Computed values

1. 3C-SiC (space group F-43m), Be on Si's site, net spin 2 μB at charge 0 and 1 μB at charge -1: DD-r2SCAN (remark: the spin is unsure; from an extrapolated curve; such values missed their lab check) reorganization energy in charge state 0, from the optimized geometry of charge state -1 0.37 eV, HR factor, q = 0, starting at the q = -1 geometry 6.7
2. monoclinic HfO2 (space group P21/c), Si on Hf's site next to W on Hf's site, net spin 2 μB at charge -2 and 1 μB at charge -3, in a metastable form at charge -2: HISS (remark: the pair isn't bound at some charges; such values missed their lab check) reorganization energy in charge state -2, from the optimized geometry of charge state -3 0.88 eV, HR factor, q = -2, starting at the q = -3 geometry 16, effective vibrational energy ħΩ of the charge -2 state along the -2/-3 configuration coordinate 46 meV, reorganization energy in charge state -3, from the optimized geometry of charge state -2 0.82 eV, HR factor, q = -3, starting at the q = -2 geometry 16, effective vibrational energy ħΩ of the charge -3 state along the -2/-3 configuration coordinate 43 meV